Calculated properties

MoH2Cp2 adsorbed on Mo(321) precovered with 1.8 (Cp) per nm², 1.67 nm² cell by RPBE//rev-vdW-DF2 (remark: the same calculation in rev-vdW-DF2 missed its lab check on clean surfaces; an adsorbate's ring lies on the surface, and has nearly left its metal; an adsorbed state may be short-lived; it may split as it lands) -> adsorption energy E_ads (negative = bound) -0.28 eV, E_ads − E_ads(clean surface), positive if weaker 1.93 eV
HCOOH/Ru(0001) (methylcyclopentadienyl precoverage 1.9 nm⁻²), slab area 1.59 × 10⁻¹⁴ cm² per cell by rev-vdW-DF2 (remark: this method missed its lab check on clean surfaces) -> adsorption energy E_ads (negative = bound) -0.81 eV